{"formula": "zinc-blende BP", "sg": "F-43m", "case": "Zr substitutional on B, charge state +1, Zr relaxed off-center", "xc": "r²SCAN + T-matrix", "remark": "not checked against measurements", "frequency of the lowest phonon-scattering resonance, sharp or broad, determined from scattering phase shifts [THz]": 4.1}
{"formula": "amorphous SiO2 surface with 4.1 OH groups per nm²", "case": "band of the scissor of CH2 bonded to C and N (mixed with the antisymmetric deformation of CH3 bonded to C; the higher in wavenumber of 2 such; one mode per cell) at the reacting site before the step O-H* + (O)2Hf(NEtMe)2* → (O)3Hf(NEtMe)* + HNEtMe (earlier: Hf(NEtMe)4 binds at O-H and loses NEtMe as HNEtMe, then the grafted group loses NEtMe as HNEtMe to another O-H), slab model with a cell area of 1.5 nm²", "xc": "rev-vdW-DF2", "remark": "not checked against measurements; one small patch, and a learned potential made the glass", "surface-normal component of the infrared intensity per cell [km/mol]": 0.2}
{"formula": "diffusion of the interstitial H along the Σ5 (310)[001] symmetric tilt grain boundary in L12 Al3Sc", "xc": "GGA-PBEsol", "remark": "not checked against measurements", "migration energy barrier in the [001] direction [eV]": 0.32, "migration energy barrier in the [1-30] direction [eV]": 0.78, "migration barrier along the easiest direction, referenced to bulk [eV]": 0.12, "migration barrier in the easiest direction minus the bulk's, plus the segregation energy [eV]": -0.59}
{"formula": "oxygen vacancy complexed with fluorine in the vicinity of the interface of amorphous Al2O3 with bixbyite-type In2O3(001)", "case": "depth in a-Al2O3 = 0.0 Å, relative to interface 2", "xc": "r²SCAN", "remark": "one site in one model; a nearby site is lower; a lower state of another sort isn't counted; not checked against measurements", "Eb(F) at constant q = +1 (vs. free F atom, Eb > 0 means bound) [eV]": 6.72}